Task: estimate the r²SCAN+rVV10 result for Hf0.5Zr0.5O2 (polar orthorhombic, Pca2_1) co-doped with Y on 6.25% and Ti on 3.12% of cation sites, with charge-compensating vacancies on 1.56% of the O sublattice (cell and ions relaxed to zero stress, single Zr15Hf14Y2TiO63 SQS cell).
Answer: effective coordination number of Y 6.8, mean bond length of Y 2.270 Å, effective coordination number of Hf 6.7, mean bond length of Hf 2.129 Å, effective coordination number of Zr 6.7 and mean bond length of Zr 2.144 Å

Q: What does r²SCAN+rVV10 give for yttrium-doped Hf0.5Zr0.5O2 in the polar Pca2_1 phase, Y on 6.25% of cation sites with compensating V_O on 1.56% of O sites (in-plane lattice fixed to the polar phase's (001) plane at +1% biaxial strain, most stable orientation of this phase, one Hf15Zr15Y2O63 special quasirandom structure)?
A: The effective coordination number of Y is 6.3, the mean bond length of Y is 2.262 Å, the effective coordination number of Hf is 6.7, the mean bond length of Hf is 2.134 Å, the effective coordination number of Zr is 6.6 and the mean bond length of Zr is 2.145 Å.

Task: estimate the r²SCAN+rVV10 result for a rutile cell of 8 TiO2 formula units with substitution of 2 Y for Ti and 2 Cl for O (lowest arrangement found, stress-free, space group Imma) (remark: not checked against measurements).
Answer: effective coordination number of Y 5.7, largest displacement of Y from its ideal site 0.00 Å, largest displacement of O from its ideal site 0.31 Å and largest displacement of Cl from its ideal site 0.17 Å

Q: What does r²SCAN+rVV10 give for Y+Ta co-substituted HfO2 with the tetragonal P42/nmc structure (cation-site fractions: 12.5% Y, 12.5% Ta) (cell and ions relaxed to zero stress, single Hf24Y4Ta4O64 SQS cell) (remark: the tetragonal cell is distorted, and is tetragonal only on average)?
A: The effective coordination number of Y is 7.8, the mean bond length of Y is 2.313 Å, the effective coordination number of Hf is 6.8, the mean bond length of Hf is 2.142 Å, the effective coordination number of Ta is 5.0 and the mean bond length of Ta is 1.957 Å.

Task: estimate the r²SCAN+rVV10 result for t-ZrO2 (space group P42/nmc) co-doped with 6.25% Y and 3.12% Ge on cation sites plus 1.56% compensating V_O per O site (cell and ions relaxed to zero stress, single Zr29Y2GeO63 SQS cell).
Answer: effective coordination number of Y 7.9, mean bond length of Y 2.320 Å, effective coordination number of Zr 6.7, mean bond length of Zr 2.154 Å, effective coordination number of Ge 4.0 and mean bond length of Ge 1.787 Å

Q: What does r²SCAN+rVV10 give for Y- and F-doped o-ZrO2 (Pca2₁), Y on 3.12% of cation sites and F on 1.56% of anion sites (cell and ions relaxed to zero stress, single Zr31YO63F SQS cell)?
A: The effective coordination number of Y is 6.9, the mean bond length of Y is 2.250 Å, the effective coordination number of Zr is 6.7, the mean bond length of Zr is 2.147 Å, the effective coordination number of O is 3.4 and the mean bond length of O is 2.147 Å.

Task: estimate the r²SCAN+rVV10 result for antipolar orthorhombic ZrO2 (space group Pbca) with substitutional yttrium at 6.25% of cation sites, charge-compensating vacancies at 1.56% of O sites and uncompensated vacancies at another 1.56% of O sites (cell and ions relaxed to zero stress, single Zr30Y2O62 SQS cell).
Answer: effective coordination number of Y 6.4, mean bond length of Y 2.257 Å, effective coordination number of Zr 6.6, mean bond length of Zr 2.146 Å, effective coordination number of O 3.4 and mean bond length of O 2.149 Å

Q: What does r²SCAN+rVV10 give for Y+Ta co-substituted Hf0.5Zr0.5O2 with the tetragonal P42/nmc structure (cation-site fractions: 6.25% Y, 6.25% Ta) (in-plane lattice fixed to the polar phase's (001) plane at -2% biaxial strain, most stable orientation of this phase, one Hf14Zr14Y2Ta2O64 special quasirandom structure)?
A: The effective coordination number of Y is 7.7, the mean bond length of Y is 2.301 Å, the effective coordination number of Hf is 6.6, the mean bond length of Hf is 2.130 Å, the effective coordination number of Zr is 6.7 and the mean bond length of Zr is 2.148 Å.